At the r2SCAN+rVV10 level, LaAcTh2Sb4 (space group P2/m) shows a states at the Fermi level per eV per atom of its element (Sb 5s) of 0.004 and a states at the Fermi level per eV per atom of its element (Sb 5p) of 0.088. At the DFT (r2SCAN) level, Ba6Ga2Bi (space group Immm) shows a states at the Fermi level per eV per atom of its element (Ba 5d) of 0.31, a states at the Fermi level per eV per atom of its element (Ga 4s) of 0.005, a states at the Fermi level per eV per atom of its element (Ga 4p) of 0.57, a states at the Fermi level per eV per atom of its element (Bi 6s) of 0.004 and a states at the Fermi level per eV per atom of its element (Bi 6p) of 0.071. At the DFT (r2SCAN) level, Pd8AlSi2 (space group C2/m) shows a states at the Fermi level per eV per atom of its element (Pd 4d) of 0.26, a states at the Fermi level per eV per atom of its element (Al 3p) of 0.44 and a states at the Fermi level per eV per atom of its element (Si 3p) of 0.40. At the DFT (r2SCAN) level, CuVO3 (space group Im-3) shows a states at the Fermi level per eV per atom of its element (Cu 3d) of 0.27, a states at the Fermi level per eV per atom of its element (V 3d) of 0.82 and a states at the Fermi level per eV per atom of its element (O 2p) of 0.072. At the r2SCAN+rVV10 level, Cr2IrTe6 (space group C2/m) shows a states at the Fermi level per eV per atom of its element (Cr 3d) of 0.33, a states at the Fermi level per eV per atom of its element (Ir 5d) of 0.60, a states at the Fermi level per eV per atom of its element (Te 5s) of 0.012 and a states at the Fermi level per eV per atom of its element (Te 5p) of 0.51. At the DFT (r2SCAN) level, Chevrel phase HoMo6S8 shows a states at the Fermi level per eV per atom of its element (Ho 5d) of 0.13, a states at the Fermi level per eV per atom of its element (Mo 4d) of 0.64 and a states at the Fermi level per eV per atom of its element (S 3p) of 0.17. According to r2SCAN+rVV10, Sn4SbTe5 (space group I4/m) has a states at the Fermi level per eV per atom of its element (Sn 5s) of 0.017, a states at the Fermi level per eV per atom of its element (Sn 5p) of 0.52, a states at the Fermi level per eV per atom of its element (Sb 5s) of 0.014, a states at the Fermi level per eV per atom of its element (Sb 5p) of 1.48, a states at the Fermi level per eV per atom of its element (Te 5s) of 0.067 and a states at the Fermi level per eV per atom of its element (Te 5p) of 0.10. According to DFT (r2SCAN), Mg6RhIr (space group Pmm2) has a states at the Fermi level per eV per atom of its element (Rh 4d) of 0.47 and a states at the Fermi level per eV per atom of its element (Ir 5d) of 0.50. At the DFT (r2SCAN) level, YTi2Ir3 (space group P4/mmm) shows a states at the Fermi level per eV per atom of its element (Y 4d) of 0.22, a states at the Fermi level per eV per atom of its element (Ti 3d) of 0.28 and a states at the Fermi level per eV per atom of its element (Ir 5d) of 0.14. According to DFT (r2SCAN), Ca3InSn2 (space group P4/mmm) has a states at the Fermi level per eV per atom of its element (Ca 3d) of 0.22, a states at the Fermi level per eV per atom of its element (In 5s) of 0.060, a states at the Fermi level per eV per atom of its element (In 5p) of 0.38, a states at the Fermi level per eV per atom of its element (Sn 5s) of 0.056 and a states at the Fermi level per eV per atom of its element (Sn 5p) of 0.49. At the DFT (r2SCAN) level, Y12Ni6Si (space group Im-3) shows a states at the Fermi level per eV per atom of its element (Y 4d) of 0.90, a states at the Fermi level per eV per atom of its element (Ni 3d) of 0.44 and a states at the Fermi level per eV per atom of its element (Si 3p) of 0.35. According to DFT (r2SCAN), LaZnSn (space group P-6m2) has a states at the Fermi level per eV per atom of its element (La 5d) of 1.25, a states at the Fermi level per eV per atom of its element (La 4f) of 0.064, a states at the Fermi level per eV per atom of its element (Zn 3d) of 0.011, a states at the Fermi level per eV per atom of its element (Sn 5s) of 0.006 and a states at the Fermi level per eV per atom of its element (Sn 5p) of 0.11.